Computed values

With HSE06+D3(BJ), we obtain for a Zr_Ti center (site 1 of 2) in niobium titanium tin sulfide NbTi₂SnS₈ (No. 5) (1/8 substitution) a substitution energy of -0.7 eV.

With DFT-PBEsol, we obtain for a Te_Si center in SiO₂ (silica) (No. 182) (1/12 substitution) a substitution energy of 7.0 eV.

With MACE-MPA-0 (machine-learned potential), we obtain for a W_Si center in BaSi₂ (barium disilicide) (No. 191) (1/24 substitution) a substitution energy of 1.6 eV.

Calculations on a Pb_Sr center (10-fold site) in Sr₄OCl₆ (strontium oxychloride) (No. 186) (1/16 substitution) with DFT (LDA) (remark: doubtful: it includes the strain energy of another functional's geometry) yield a substitution energy of 4.3 eV.

Calculations on Sn substituting for Ti in Ba3Ti2O6 (I4/mmm) (1 in 6) with PET-MAD-S 1.6 (machine-learned potential) yield a substitution energy of 3.2 eV.

Calculations on Cd substituting for Al (5-fold site) in Al2SiO5 (Pnnm) (1 in 8) with MACE-MPA-0 (machine-learned potential) yield a substitution energy of 6.8 eV.

Calculations on a Pd_Sc center in NaCl-type scandium monoselenide (1/16 substitution) with PET-OMat-S (machine-learned potential) yield a substitution energy of 1.0 eV.

With DFT-r2SCAN, we obtain for a Mn_Sn center in lanthanum tin oxide La₅Sn₃O (No. 193) (1/12 substitution) (remark: doubtful: it includes the strain energy of another functional's geometry) a substitution energy of 2.9 eV.